Calculations on Cu3Fe2Ge [#194] with OFR2 yield a density of states within about 0.4 eV of the Fermi energy of 0.574 states/eV per atom, a spin polarisation in the vicinity of the Fermi level of -42.41 % and a maximum local spin moment of 2.753 Bohr magnetons. With MACE-MPA-0 (machine-learned potential), we obtain for NiIr5Si6 [#12] a min. optical phonon freq. at Γ (imag. as negative) of 25.00 cm^-1. Calculations on Ta2Zr4SiC4 [#12] (at 2 GPa) with SevenNet-l3i5 (machine-learned potential) yield a volume per atom of 14.6 A^3/atom. Calculations on BiSnAg4 [#216] with PBEsol yield a formation energy of 0.03 eV atom⁻¹. Calculations on Zn3Hg3Se5Te [#156] with PBEsol yield a formation energy of -0.35 eV atom⁻¹. With rev-vdW-DF2, we obtain for PtSnTiSe6 [#149] (at 8 GPa) a volume per atom of 20.4 A^3/atom. With SCAN+rVV10, we obtain for AgPt2Mg6 [#164] a formation energy of -0.61 eV atom⁻¹. Calculations on rutile (TiO2) with SevenNet-0+D3(BJ) (machine-learned potential) yield a formation energy of -3.09 eV atom⁻¹. In the lab, TiO2 (P42/mnm) shows a formation enthalpy of -944 kJ/mol (rutile, 298 K).